Calculated properties

Within transition-state theory on r²SCAN+rVV10, the reaction Si-N + H2S → Si-SH + H-N of one molecule with one Si-N bond in amorphous SiOCN (hydrogen content 11 at.%, cell composition Si₄₀O₄₀N₁₈C₁₀H₁₄) (at one 1.74 Å bond picked for a low transition state, with the attacked Si bonded to 1 O, 1 N and 2 C, and the leaving N to 1 H and 2 Si at angles of 113° and 121° to the bond) (remark: not checked against measurements; the glass is a bond-switching model; may be several orders of magnitude too high; rough, as the saddle's unstable mode wasn't resolved; the attacked bond doesn't fully break; no tunnelling or back reaction) is found to have a log10 of the first-order rate constant in s⁻¹ at 25 °C for a molecule adjacent to the bond of -0.6 and a log10 of the reaction rate per bond in s⁻¹ at 25 °C, in equilibrium with the gas at 1 bar of -2.0.
The reaction Hf-O + H2 → Hf-H + H-O of one molecule with one Hf-O bond in amorphous-phase HfAl₂O₅ (for one 1.93 Å Hf–O bond chosen for its low-energy transition state, attacked Hf coordinated by 7 O, leaving O by 2 Hf, Hf–O–Hf angle 150°) was studied in transition-state theory on r²SCAN+rVV10 (remark: not checked against measurements; a learned potential made the glass; the search is unsure in glasses with a metal; rough, as the saddle's unstable mode wasn't resolved; the attacked bond doesn't fully break; no tunnelling or back reaction), where its log10 of the first-order rate constant in s⁻¹ at 400 °C for a molecule adjacent to the bond equals 6.2, its log10 of the reaction rate per bond in s⁻¹ at 400 °C, in equilibrium with the gas at 1 bar equals -5.0, its log10 of the first-order rate constant in s⁻¹ at 900 °C for a molecule adjacent to the bond equals 8.7 and its log10 of the reaction rate per bond in s⁻¹ at 900 °C, in equilibrium with the gas at 1 bar equals -0.3.